Computed values

Calculations on a Ga dangling bond (backed by three N) with added NH2 near the interface of HfO2 on GaN(0001) (0.7 Å into the GaN from interface 1, the Ga face, (0001), of GaN against HfO2) with HISS (remark: one site in one model; the site was built around H, so may be tight; a lower structure may be missing; its depth differs with its charge; not checked against measurements) yield a free-radical NH2 binding energy (positive for binding), total charge +1 unchanged of 1.51 eV. With HSE06 hybrid DFT, we obtain for a Si dangling bond (backed by two Si and one Ge, a centre of the Pb family) with added NH2 near the interface of SiO2 on fully strained Si0.75Ge0.25(001) (a∥ = a_Si) (0.9 Å into the Si0.75Ge0.25 from interface 1) (remark: one site in one model; the site was built around H, so may be tight; a lower structure may be missing; not checked against measurements) a free-radical NH2 binding energy (positive for binding), total charge 0 unchanged of 3.70 eV, a binding energy relative to the gas-phase NH2 radical (positive when bound), Fermi energy at the VBM of Si0.75Ge0.25 of 3.70 eV, a binding energy (positive if bound) relative to a free NH2 radical, Fermi level at mid-gap of Si0.75Ge0.25 of 3.70 eV and an E_bind (> 0 for bound) with respect to free NH2•, EF at CBM(Si0.75Ge0.25) of 3.35 eV. Calculations on a NH2-treated Ga dangling bond (N3 back-bonded) near the SiO2/GaN interface on the polar faces (0.7 Å into the GaN from interface 1, the Ga face, (0001), of GaN against SiO2) with HSE06 hybrid DFT (remark: one site in one model; the site was built around H, so may be tight; a lower structure may be missing; the passivant also bonds to other atoms; its depth differs with its charge; not checked against measurements) yield a free-radical NH2 binding energy (positive for binding), total charge 0 unchanged of 4.05 eV, a binding energy relative to the gas-phase NH2 radical (positive when bound), Fermi energy at the VBM of GaN of 2.47 eV, a binding energy (positive if bound) relative to a free NH2 radical, Fermi level at mid-gap of GaN of 2.65 eV and an E_bind (> 0 for bound) with respect to free NH2•, EF at CBM(GaN) of 4.05 eV.